Calculated properties

O_i near the a-HfO2/a-Al2O3 interface, 0.1 Å into amorphous Al2O3 from interface 2, bonded to 1 Al + 2 Hf + 1 O at charge 0 and to 1 Al + 2 Hf at charge -2 by DFT (r2SCAN) (remark: one site in one model; not converged with the cell's size; the same calculation in HSE06 missed its lab check) -> (0/-2) charge transition level above the VBM of amorphous HfO2 0.91 eV
O_i near the a-HfO2/a-SiO2 interface, amorphous HfO2 layer, 6.0 Å away from interface 1, bonded to 2 oxygen when the charge is +2 and to 3 hafnium when it is -2 by HISS (remark: one site in one model; includes a wider rearrangement of the stack; the defect moves or rebonds away from this site; not converged with the cell's size; its depth differs with its charge; the same calculation in HSE06 missed its lab check) -> (0/-2) charge transition level above the VBM of amorphous HfO2 1.99 eV